DFT results

## HfGeTiSiO8 (I-4m2), at 20 GPa
PET-MAD-S 1.6 (machine-learned potential) results
V/N: 10.0 Å³ per atom

## CPbSiSn (P3m1), under an applied pressure of 3 GPa
DFT (PBE) results
DOS within ~0.4 eV of EF: 0.339 states/eV per atom

## CuH₆MgSn₂ (Amm2)
DFT (PBE) results
DOS within ~0.2 eV of EF: 0.129 states/eV per atom

## CdTa2O6 (C2/m)
DFT (PBEsol) results
electron effective mass: 0.89 m_e

## tantalum(V) oxide (Pmmn), +0.75% (010) biaxial strain
DFT (PBE) results
largest Ta–ligand distance in the first coordination shell: 2.209 Å
strain perpendicular to the (010) plane: -0.632 %

## AlGaN₂ (P4/mmm)
PW91 results
calculated band gap: 1.11 eV

## InLi₂Sn (Fm3̄m), under an applied pressure of 8 GPa
PET-OMAD-S (machine-learned potential) results
remark: without LO-TO splitting
highest optical phonon frequency at Γ: 359 1/cm

## Mo₃O₁₂W (Pm), +1.5% (001) biaxial strain
rev-vdW-DF2 results
V/N: 12.8 Å³ per atom